Calculated properties

Formula; Space group; Method; Formation energy [eV per atom]
monoclinic Ta2Sr2K2Cs3O8F3; C2/m, #12; PBE0; -2.79
tetragonal Cu3Ba2O6; P4_22_12, #94; r²SCAN; -1.58
monoclinic Zn21Ir14Ru15Mo10; C2/m, #12; r²SCAN; -0.21
trigonal ZrHfMgCN2; P3m1, #156; r²SCAN; -1.40
rhombohedral Cd2PbBr6; R-3m, #166; r2SCAN+rVV10; -1.02
NaLiCuP; Pmn21; r²SCAN; -0.44
orthorhombic Al2Ac; Imma, #74; r²SCAN; -0.39
Sc4Mg2HfTaAs8; Cmmm; r²SCAN; -1.12